First-principles data

According to DFT-LDA, SnZnO$_{2}$ (space group #99) (remark: doubtful) has a m$_{h}$* (harmonic average over directions) of 0.969 m0.